* wurtzite GaN [P63mc], B on Ga's site next to B on Ga's site, charge +1, spin 1/2, about C1 symmetry, nucleus: N with 1 B at 1.60 Å and 2 Ga at 2.00 to 2.01 Å, with the most spin: HSE principal ¹⁴N hyperfine value (smallest in size) -4.52 MHz, principal ¹⁴N hyperfine value (middle in size) -5.48 MHz, principal ¹⁴N hyperfine value (largest in size) 111 MHz, core-polarization part of the isotropic ¹⁴N hyperfine coupling -39.5 MHz
* β-trisilicon tetranitride, H–O defect pair (H(i)–O(i)), charge 0, spin 1/2, about C1 symmetry, nucleus: N with 3 Si at 1.75 to 1.77 Å, 2.16 Å from the atom with the most spin: HSE (remark: this charge is never the stable one) principal ¹⁴N hyperfine value (smallest in size) 2.27 MHz, principal ¹⁴N hyperfine value (middle in size) 2.31 MHz, principal ¹⁴N hyperfine value (largest in size) 54.9 MHz, core-polarization part of the isotropic ¹⁴N hyperfine coupling -17.5 MHz
* aluminium nitride, C on the Al site (CAl), charge -2, spin 1/2, about Cs symmetry, nucleus: N with 1 C at 1.53 Å and 3 Al at 1.88 to 1.95 Å, 1.53 Å from the atom with the most spin, mean of 2 alike: HSE (remark: this charge is never the stable one) principal ¹⁴N hyperfine value (smallest in size) -1.79 MHz, principal ¹⁴N hyperfine value (middle in size) -2.91 MHz, principal ¹⁴N hyperfine value (largest in size) 7.38 MHz, core-polarization part of the isotropic ¹⁴N hyperfine coupling -2.27 MHz
* disilicon dinitride oxide [Cmc21], Ti on the Si site (TiSi), charge -2, spin 1, about C1 symmetry, nucleus: N with 2 Si at 1.64 Å and 1 Ti at 2.08 Å, 2.08 Å from the atom with the most spin: HSE (remark: this charge is never the stable one; the ground state is unsure) principal ¹⁴N hyperfine value (smallest in size) -3.76 MHz, principal ¹⁴N hyperfine value (middle in size) -4.42 MHz, principal ¹⁴N hyperfine value (largest in size) -4.59 MHz, core-polarization part of the isotropic ¹⁴N hyperfine coupling 0.02 MHz